compound, space group, system, functional, "O LVM energy (lowest of 3 modes, fixed host) [meV]", second-lowest of the three local vibrational mode energies of O (host atoms fixed) [meV], energy of the highest of the three local vibrational modes of O in a frozen host lattice [meV]
zirconium disilicide, Cmcm, "O interstitial defect, energetically preferred site, O with 1 Si and 1 Zr neighbors", r2SCAN, 26, 64, 92
Ti3SiC2, P63/mmc, "O trapped at a vacancy of Ti, the lowest of the inequivalent Ti sites, O next to 3 Ti, one Si atom moved from its own site to a site of Ti", r2SCAN, 53, 53, 57